Computed values

Mo(C2H4)Cl3* → MoCl3* + C2H4* on Mo(110) / rev-vdW-DF2 (remark: further bonds break past the saddle) / Mo-C distance in the transition state (breaking bond): 3.25 Å / magnitude of the transition state's imaginary frequency (rigid slab): 58 cm-1 / net Bader charge on the adsorbate in the transition state: -1.89 e / zero-point correction to the forward barrier: -0.01 eV